{"formula": "a single Ni adatom on Cu(100) under 3% of biaxial tension", "xc": "r2SCAN+rVV10", "exchange-reaction energy with a surface atom [eV]": -0.300}